1. HfSeTe, sheet: DFT-PBE work function 4.7 eV
2. Fe2O3 (R-3c, #167), ε_[11-20] = +1%, uniaxial: DFT-PBE net magnetization 0.4 μB/atom; vs lab value: unstrained Fe2O3 (α (hematite), R-3c): saturation moment per atom = 0.002 μB (in a saturating field, along perpendicular to [111], weak ferromagnetic moment of canted antiferromagnet)
3. cubic SrF2: DFT-HSE06 calculated band-gap energy 8.9 eV
4. CoFe (Cmmm, #65): DFT-PBEsol density of states within about 0.2 eV of the Fermi energy 0.907 states/eV per atom, spin polarization near the Fermi level -64.21 %, largest atomic spin magnetic moment 2.520 Bohr magnetons, relative energy vs. the I41/amd polymorph -53.17 meV per atom; vs lab value: Fe0.5Co0.5 (B2, Pm-3m): ordered moment = 3 μB (for Fe, ordered alloy, approximate value, polarised neutron diffraction)